Computed values

HISS predicts that interstitial C in β-Si3N4 in P63/m (net spin 1 μB at charge +1 and 2 μB at charge 0, in a metastable form at charge +1) (remark: such values missed their lab check) has a vertical emission energy for radiative electron capture at charge state +1 of 2.30 eV and a vertical photoionization energy for hole emission from charge state +1 of 4.32 eV.
DD-r2SCAN gives a Tc dopant on a Hf site in m-hafnia (M_tot = 1 μ_B at q = -4, M_tot = 0 μ_B at q = -5) (remark: one charge is never the lowest (negative U); the host also self-traps holes; such values missed their lab check) a vertical emission energy for radiative capture of a hole by the defect in charge state -5 of 4.76 eV and a vertical photoionization energy for hole emission from charge state -4 of 6.51 eV.
HSE06 gives Pd on Si's site in α-quartz SiO2 in P3221 (net spin 2 μB at charge 0 and 1 μB at charge -1, in a metastable form at charge 0) (remark: a lower state was found; such energies were too low in their lab check) a vertical emission energy for radiative electron capture at charge state 0 of 4.04 eV, a vertical excitation energy from the defect level to the CBM, initial charge state -1 of 6.05 eV, a vertical emission energy for radiative capture of a hole by the defect in charge state -1 of 1.77 eV and a vertical photoionization energy for hole emission from charge state 0 of 3.79 eV.
HISS gives a Fe interstitial defect in diamond cubic silicon in Fd-3m (M_tot = 3 μ_B at q = +1, M_tot = 2 μ_B at q = 0) (remark: this level is far from its measurements; such values missed their lab check) a vertical emission energy for radiative electron capture at charge state +1 of 0.15 eV, a vertical excitation energy from the defect level to the CBM, initial charge state 0 of 0.39 eV, a vertical emission energy for radiative capture of a hole by the defect in charge state 0 of 1.03 eV and a vertical photoionization energy for hole emission from charge state +1 of 1.27 eV.
HSE06 predicts that a Sr dopant on a Ga site in α-gallium nitride (M_tot = 1 μ_B at q = 0, M_tot = 0 μ_B at q = -1) (remark: such energies were too low in their lab check) has a vertical emission energy for radiative electron capture at charge state 0 of 1.80 eV, a vertical excitation energy from the defect level to the CBM, initial charge state -1 of 3.00 eV, a vertical emission energy for radiative capture of a hole by the defect in charge state -1 of 0.21 eV and a vertical photoionization energy for hole emission from charge state 0 of 1.42 eV.